First-principles data

## GeSiS$_{3}$ (space group P2$_{1}$/c, #14), Ga$_\text{Ge}$
r²SCAN+rVV10 with HSE06 band edges results
zero-phonon line (ZPL) for electron capture at q = 0: 1.51 eV
lattice relaxation energy for electron capture by the 0 charge state: 0.79 eV
average vibrational quantum for electron capture by a centre of charge 0: 29 meV
HR factor S, lower limit (e⁻ capture, charge state 0): 27.5
classical CC-diagram barrier to nonradiative electron trapping by a defect of charge 0: 0.16 eV
peak emission energy E$_{em}$ for electron capture at charge 0 (if radiative): 0.72 eV

## Al$_{8}$NiHf$_{2}$ (space group P4/mmm, #123), (113) surface, terminated by 2 Al, with HfAl beneath
r2SCAN results
surface relaxation Δz of the outer Al atoms (relative to the slab center, outward positive): 0.12 angstrom

## BaCe2FeS5 (space group I4/mcm), (213) surface, ending in S over BaFeS and CeS, from the bulk band edges
r2SCAN results
E$_{vac}$ − E$_{CBM}$: 3.6 eV

## KNOF2 (space group Pnma), (210) surface, ending in F over N, from the bulk band edges
r2SCAN results
IP: 7.5 eV

## VBaS$_{3}$ (space group Cc, #9), (010) surface, S-terminated, with Ba beneath
r2SCAN results
γ$_{surf}$: 0.4 J m-2

## Ca(V$_{x}$Cr$_{1-x}$)$_{2}$O$_{4}$ (x = 0.25) (space group P2$_{1}$/c, #14), random solid solution
HSE06 results
calculated band gap: 2.9 eV

## ordered InSb$_{0.5}$As$_{0.5}$ (space group I$\bar{4}$2d, #122), (110) surface, In-terminated, with SbAs beneath
r²SCAN+rVV10 results
directionally averaged tensile surface stress: 0.6 N/m

## K2SrP4O12 (space group I-4), interstitial O
r²SCAN with HSE06 band edges results
trap level E$_{t}$ − E$_{v}$ (+1/0): 1.65 eV
trap depth E$_{c}$ − E$_{t}$ (+1/0): 6.00 eV
trap level E$_{t}$ − E$_{v}$ (-1/-2): 4.23 eV
trap depth E$_{c}$ − E$_{t}$ (-1/-2): 3.42 eV

## HfSiO$_{4}$ (space group I4$_{1}$/amd, #141), (Y$_\text{Hf}$ + La$_\text{Hf}$) complex
PBE0 results
remark: a lower state of La_Hf–Y_Hf(+1) may be missing
binding energy of the complex (La$_\text{Hf}^{+1}$ + Y$_\text{Hf}^{0}$ → (La$_\text{Hf}$–Y$_\text{Hf}$)$^{+1}$, isolated defects minus complex): 0.12 eV

## pyrochlore Ir$_{2}$Y$_{2}$O$_{7}$, (100) surface, terminated by half a plane of Y$_{2}$Ir$_{2}$, with O beneath
r2SCAN results
γ$_{surf}$: 2.3 J m-2

## Sn(PF6)F (space group P1), S on F's site, site 1a at 0.03 0.95 0.43
r²SCAN+rVV10 with HSE06 band edges results
remark: further charges may be stable
number of unpaired electrons (q = +3): 0.00
number of unpaired electrons (q = +2): 1
number of unpaired electrons (q = +1): 0.00
number of unpaired electrons (q = 0): 1
number of unpaired electrons (q = -1): 0.00

## rutile SnO$_{2}$ (space group P4$_{2}$/mnm, #136), In$_\text{Sn}$
r²SCAN with HSE06 band edges results
remark: further charges may be stable
number of unpaired electrons (q = 0): 1
number of unpaired electrons (q = -1): 0.00

## ordered In$_{0.5}$Al$_{0.5}$P (space group P$\bar{4}$m2, #115), V$_\text{Al}$
r²SCAN with HSE06 band edges results
number of unpaired electrons (q = +3): 0.00
number of unpaired electrons (q = +1): 0.00
number of unpaired electrons (q = -2): 1
number of unpaired electrons (q = -3): 0.00

## beta-Ga2O3 (space group C2/m), Zn on Ga's site next to a vacancy of O
PBE0 results
binding energy of the complex (Zn$_\text{Ga}^{-1}$ + V$_\text{O}^{+2}$ → (Zn$_\text{Ga}$–V$_\text{O}$)$^{+1}$, isolated defects minus complex): 1.32 eV
binding energy of the complex (Zn$_\text{Ga}^{-1}$ + V$_\text{O}^{0}$ → (Zn$_\text{Ga}$–V$_\text{O}$)$^{-1}$, isolated defects minus complex): 0.51 eV

## Ta2VO6 (space group P42/mnm), (110) surface, ending in 2 O over O
r²SCAN+U results
calculated E$_{g}$(surface): 0.30 eV

## (Sb$_{x}$Bi$_{1-x}$)$_{2}$Se$_{3}$ (x = 0.25) (space group Pnma, #62), random solid solution
r²SCAN+rVV10 results
formation enthalpy: -0.4 eV per atom